Simulation summary

Formula  Symmetry  System  Functional  Remark  Result
vacant Si site at the Pd-terminated (11-20) facet of Pd<sub>2</sub>Si (structure type Fe<sub>2</sub>P)  -  unreconstructed, termination with the lowest surface energy  RPBE + transition-state theory with r2SCAN vibrations  the same calculation in r2SCAN missed its lab check on pure metals' adatoms; its lowest form is Pd vacancy plus Pd on Si's site; the vibrations may not be converged with the k-points; a lower path may exist; this ideal face wouldn't be stable in equilibrium; the crystal distorts easily, so it may depend on the cell; may be far off, as the crystal is nearly unstable  log10 of the defect diffusion coefficient in cm²/s at 300 °C perpendicular to [001] -9.5; log₁₀ δD (surface mass transport, cm³/s, 100 °C, across [001], stoichiometric) -36.5; log₁₀ δD (surface mass transport, cm³/s, 300 °C, across [001], stoichiometric) -28.0; log₁₀ δD (surface mass transport, cm³/s, 400 °C, across [001], stoichiometric) -25.6
tetragonal Al<sub>3</sub>Hf  I4/mmm  hafnium self-interstitial, tetragonal D0_22-ordered, space group I4/mmm (No. 139)  RPBE + transition-state theory with r2SCAN vibrations  the same calculation in r2SCAN missed its lab check on diffusion in compounds; its lowest form is Hf on Al's site plus Al interstitial; a lower path may exist  log10 of the defect diffusivity in the basal plane in cm²/s at 300 °C -15.2
missing silicon atom on the C11b MoSi<sub>2</sub>(110) surface terminated by both molybdenum and silicon  -  non-reconstructed surface  PBEsol + transition-state theory with r2SCAN vibrations  the same calculation in r2SCAN missed its lab check on pure metals' adatoms; this ideal face wouldn't be stable in equilibrium  log10 of the defect diffusion coefficient in cm²/s at 300 °C perpendicular to [-110] -8.2
tetragonal Si<sub>2</sub>W  I4/mmm  Si_W-V_W pair  PBEsol + transition-state theory with r2SCAN vibrations  the same calculation in r2SCAN missed its lab check on diffusion in compounds; a lower path may exist  log10 of the defect diffusivity in the basal plane in cm²/s at 300 °C -42.0